Compound; Symmetry; System; Theory; Remark; ¹³C Fermi contact term a [MHz]; Axial component b of the carbon-13 hyperfine tensor (A∥ = a + 2b) [MHz]; net spin within the atom's Voronoi cell [electrons]
C; Fd-3m; Ge on C's site next to Mg on C's site, charge +1, spin 1/2, about Cs symmetry, nucleus: C with 3 C at 1.51 to 1.53 Å and 1 Ge at 1.85 Å, 4.26 Å from the atom with the most spin; PBEsol on HSE06 geometries; -; 14.0; 10.1; 0.081
3C-SiC; F-43m; Pt on Si's site, 3C polytype, charge 0, spin 1, about Cs symmetry, nucleus: C with 3 Si at 1.84 to 1.88 Å and 1 Pt at 2.04 Å, 2.04 Å from the atom with the most spin, mean of 2 alike; DD-PBE0 on HSE06 geometries; the ground state is unsure; 7.53; 7.48; 0.191